Simulation summary

InGaZnO₄ (amorphous), O atom (neighbours Ga at 1.81 Å (which has 4 O), Zn at 1.96 Å (4 O), In at 2.00 Å (4 O); 2.56 Å from the defect) at an O vacancy (charge +2; the missing O was bonded to 2 In and 1 Zn; nearest metals In at 2.0 Å, In at 2.1 Å, Zn at 2.8 Å, Zn at 3.5 Å and Ga at 3.6 Å), 1 eV smearing, energy calibration from the experimental ZnO peak position by r²SCAN with half a core hole (remark: such values missed their lab check; a learned potential made the glass; includes a lasting rearrangement of the glass) -> oxygen K-edge photoabsorption onset (defined by σ reaching 0.25 Mb) 531.01 eV, normalized first moment of the O K-edge XAS spectrum over 528–548 eV 539.00 eV, location of the 1st of 4 maxima in the O K-edge absorption cross-section 531.9 eV, O K-edge XAS peak position (peak 2 of 4) 536.8 eV, position of the 3rd of 4 oxygen K-edge X-ray absorption peaks 539.4 eV, position of the 4th of 4 absorption peaks at the O K edge 544.6 eV